Calculated properties

C on Si's site next to O on C's site in 4H-SiC [P63mc] (4H polytype, charge +1, spin 1/2, on the hexagonal site of C and the quasi-cubic site of Si, about Cs symmetry, nucleus: Si with 4 C at 1.88 to 1.93 Å, 3.04 Å from the atom with the most spin, mean of 2 alike) was studied in r2SCAN on HSE06 geometries (remark: the isotropic part lacks core polarization), where its isotropic hyperfine constant a(²⁹Si) equals -25.9 MHz and its anisotropic ²⁹Si hyperfine constant b (A∥ = a + 2b) equals -2.15 MHz. A C-for-N substitution complexed with a P-for-Si substitution in sinoite (disilicon dinitride oxide) (charge -1, spin 1/2, about C1 symmetry, nucleus: Si with 1 O at 1.63 Å and 3 N at 1.73 to 1.75 Å, 2.99 Å from the atom with the most spin) was studied in HSE06 hybrid DFT (remark: this charge is never the stable one; the isotropic part lacks core polarization), where its isotropic hyperfine constant a(²⁹Si) equals 6.89 MHz and its anisotropic ²⁹Si hyperfine constant b (A∥ = a + 2b) equals -1.12 MHz. A substitutional Ag atom complexed with an interstitial H atom in diamond cubic elemental silicon [#227] (charge 0, spin 1, about C3v symmetry, nucleus: Si with 4 Si at 2.33 to 2.36 Å, 2.33 Å from the atom with the most spin, mean of 6 alike) was studied in PBEsol on HSE06 geometries (remark: not fully relaxed; the isotropic part lacks core polarization), where its isotropic hyperfine constant a(²⁹Si) equals -2.43 MHz and its anisotropic ²⁹Si hyperfine constant b (A∥ = a + 2b) equals -1.59 MHz. Si on the N site complexed with a Ti-for-Si substitution in β-trisilicon tetranitride (charge 0, spin 1/2, on the N site with 3 Si at a mean 1.73 Å, about Cs symmetry, nucleus: Si with 3 N at 1.85 to 1.99 Å, part of the defect, 2.64 Å from the atom with the most spin) was studied in r2SCAN on HSE06 geometries (remark: the isotropic part lacks core polarization), where its isotropic hyperfine constant a(²⁹Si) equals 5.16 MHz and its anisotropic ²⁹Si hyperfine constant b (A∥ = a + 2b) equals -2.77 MHz. Within r2SCAN on HSE06 geometries, a C-for-O substitution complexed with an interstitial K atom in alpha-quartz silicon(IV) oxide (charge 0, spin 1/2, about C1 symmetry, nucleus: Si with 3 O at 1.60 to 1.64 Å and 1 C at 1.84 Å, 1.84 Å from the atom with the most spin) (remark: the isotropic part lacks core polarization) is found to have an isotropic hyperfine constant a(²⁹Si) of 43.9 MHz and an anisotropic ²⁹Si hyperfine constant b (A∥ = a + 2b) of -1.27 MHz. A Ta-for-Si substitution in zinc-blende Si$_{0.5}$Ge$_{0.5}$ (an ordered alloy, charge -1, spin 1, about Td symmetry, nucleus: Si with 4 Ge at 2.40 Å, 6.8 Å from the atom with the most spin, mean of 12 alike) was studied in HSE06 hybrid DFT (remark: the isotropic part lacks core polarization), where its isotropic hyperfine constant a(²⁹Si) equals -0.86 MHz and its anisotropic ²⁹Si hyperfine constant b (A∥ = a + 2b) equals -0.04 MHz. A Cu-for-Hf substitution in hafnon (hafnium(IV) silicate) (charge -1, spin 1, about C2v symmetry, nucleus: Si with 4 O at 1.61 to 1.63 Å, 2.67 Å from the atom with the most spin) was studied in HSE06 hybrid DFT (remark: the isotropic part lacks core polarization), where its isotropic hyperfine constant a(²⁹Si) equals 10.6 MHz and its anisotropic ²⁹Si hyperfine constant b (A∥ = a + 2b) equals 0.67 MHz. Within HSE06 hybrid DFT, Al on Si's site next to P on Si's site in ZrSiO4 [I41/amd] (charge +1, spin 1/2, about Cs symmetry, nucleus: Si with 4 O at 1.62 to 1.63 Å, 3.54 Å from the atom with the most spin, mean of 2 alike) (remark: the isotropic part lacks core polarization) is found to have an isotropic hyperfine constant a(²⁹Si) of 1.21 MHz and an anisotropic ²⁹Si hyperfine constant b (A∥ = a + 2b) of -0.32 MHz. A Si-for-Hf substitution complexed with an O vacancy defect in ferroelectric orthorhombic hafnium(IV) oxide (charge -3, spin 1/2, on the O site with 3 Hf at a mean 2.10 Å, about C1 symmetry, nucleus: Si with 2 O at 1.76 to 1.79 Å and 2 Hf at 2.59 to 2.83 Å, part of the defect and with the most spin) was studied in r2SCAN on HSE06 geometries (remark: the electron may be partly the host's own; the isotropic part lacks core polarization), where its isotropic hyperfine constant a(²⁹Si) equals -225 MHz and its anisotropic ²⁹Si hyperfine constant b (A∥ = a + 2b) equals -26.9 MHz.